trigonal SrIrTeO6 (P312, #149); r²SCAN; nearest neighbours (Te–O) 1.95 Å; nearest neighbours (Ir–O) 2.00 Å; nearest neighbours (Sr–O) 2.53 Å
HfI3 (P63/mcm); PBEsol+SOC; phonon-limited resistivity at 300 K 150.0 μΩ cm
orthorhombic Cs2PdAs2 (Cmcm, #63), CB electrons; r2SCAN+SOC (remark: The undoped crystal's own electrons and holes change the coefficient by 10 μV/K or more up to 10¹⁹ per cm³ at 900 K, and the second set's often at heavier doping and lower temperature too. Those values hang on the gap, and on giving electrons and holes the same relaxation time. r2SCAN usually makes a gap too narrow. HSE06 gives these bands a gap of 1.40 eV); highest power factor over relaxation time (300 K) 16 ×10¹⁰ W/(m K² s); highest power factor over relaxation time (600 K) 33 ×10¹⁰ W/(m K² s); highest power factor over relaxation time (900 K) 45 ×10¹⁰ W/(m K² s)
trigonal CaAlSiH (P3m1, #156), hole-type charge carriers; r2SCAN+SOC (remark: The undoped crystal's own electrons and holes change the coefficient by 10 μV/K or more up to 10¹⁸ per cm³ at 600 K and up to 10¹⁹ at 900 K, and the second set's often at heavier doping and lower temperature too. Those values, of which some even have their sign reversed, hang on the gap, and on giving electrons and holes the same relaxation time. r2SCAN usually makes a gap too narrow. HSE06 gives these bands a gap of 0.89 eV); Seebeck coefficient at 300 K (doping 1e+18 per cm³) 383 μV/K; Seebeck coefficient at 300 K (doping 1e+19 per cm³) 196 μV/K; Seebeck coefficient at 300 K (doping 1e+20 per cm³) 68 μV/K; Seebeck coefficient at 300 K (doping 1e+21 per cm³) 35 μV/K
trigonal GdCrTeO6 (P-31c, #163); r2SCAN+U; magnetic moment 0.00 μB per atom
K2SiP2 (Ibam), at 600 K; r2SCAN+rVV10; median free path (heat carriers) 5.9 nm; median speed (heat carriers) 3.1 km/s; median lifetime (heat carriers) 1.9 ps
tetragonal BiAsO4 (I41/a, #88), calculated at 600 K; r²SCAN; median free path (heat carriers) 1.6 nm; median speed (heat carriers) 1.9 km/s; median lifetime (heat carriers) 1.2 ps
finnemanite (Pb5As3O9Cl), As 3d5/2 core level; HSE06; binding energy from the valence band top 41.11 eV
Gd7YO12 (I212121); r²SCAN (remark: without LO-TO splitting); highest zone-center phonon 571 cm⁻¹
tetragonal La2Zr2O5S2 (I4/mmm, #139); r²SCAN; nearest neighbours (Zr–O) 1.95 Å; nearest neighbours (La–O) 2.60 Å; nearest neighbours (La–S) 2.97 Å
NaLa2(CO3)3F (P-6m2); r²SCAN (remark: signs depend on the cell's orientation); ions' part of the Pockels coefficient (r22) -2.32 pm/V
triclinic MnNb4O12 (P1, #1), calculated at 600 K; r2SCAN+U; frequency below which heat is carried in 100 nm grains (50%) 68 cm-1; frequency below which heat is carried in 100 nm grains (90%) 186 cm-1
t-ZrO2, CB electrons; HSE06+SOC; highest power factor over relaxation time (with a coefficient of at least 100 microvolt per K, 600 K) 14 ×10¹⁰ W/(m K² s)
orthorhombic AuInGeS3 (Cmcm, #63), hole-type charge carriers; HSE06+SOC; Seebeck coefficient at 600 K (doping 1e+18 per cm³) 552 μV/K; Seebeck coefficient at 600 K (doping 1e+19 per cm³) 355 μV/K; Seebeck coefficient at 600 K (doping 1e+20 per cm³) 164 μV/K; Seebeck coefficient at 600 K (doping 1e+21 per cm³) 44 μV/K
orthorhombic MgSn2O5 (Cmcm, #63); r²SCAN (remark: without LO-TO splitting); highest zone-center phonon 754 cm⁻¹
orthorhombic BaZn2Sb2 (Pnma, #62); r2SCAN+SOC (remark: The undoped crystal's own electrons and holes change the coefficient by 10 μV/K or more up to 10¹⁹ per cm³ at 300 K, up to 10²⁰ at 600 K and up to 10²⁰ at 900 K, and the second set's often at heavier doping and lower temperature too. Those values, of which some even have their sign reversed, hang on the overlap, and on giving electrons and holes the same relaxation time. r2SCAN can close a real gap. HSE06 gives these bands a gap of 0.05 eV); undoped Seebeck coefficient with scattering by density of states (300 K) -54 μV/K; undoped Seebeck coefficient with scattering by density of states (600 K) -59 μV/K; undoped Seebeck coefficient with scattering by density of states (900 K) -56 μV/K
tetragonal KSi (I41/acd, #142); r²SCAN; rms displacement along one axis at 298 K (K) 0.167 Å; rms displacement along one axis at 298 K (Si) 0.143 Å
orthorhombic Ag2CdSiSe2S2 (Fmm2, #42); r2SCAN+SOC (remark: The undoped crystal's own electrons and holes change the coefficient by 10 μV/K or more up to 10¹⁸ per cm³ at 900 K, and the second set's often at heavier doping and lower temperature too. Those values hang on the gap, and on giving electrons and holes the same relaxation time. r2SCAN usually makes a gap too narrow. HSE06 gives these bands a gap of 1.54 eV); undoped Seebeck coefficient with scattering by density of states (600 K) -787 μV/K; undoped Seebeck coefficient with scattering by density of states (900 K) -521 μV/K
orthorhombic Ba2LaInO5 (Cmc21, #36); r²SCAN; powder d 1.33 pm/V; largest d with pump and harmonic polarised alike 2.27 pm/V; Miller ratio 0.043 pm/V
cubic Pb2NdAl3O8 (Pn-3m, #224); r²SCAN (remark: without LO-TO splitting); highest zone-center phonon 973 cm⁻¹
tetragonal Mn3Ge; r²SCAN; percent change of axes for 1 percent of volume (a) 0.26; percent change of axes for 1 percent of volume (c) 0.48
B19 MoIr (Pmma); r²SCAN (remark: without LO-TO splitting); highest zone-center phonon 221 cm⁻¹
Zn5TeSe4 (R3m); r²SCAN; largest shear thickness coupling k2 0.1 %; largest clamped film e31f 0.05 C/m²; largest harvesting figure 0 GPa
hexagonal Cs2Ni3S4 (P63/mmc, #194); r2SCAN+rVV10; volume 24.3 Å³ per atom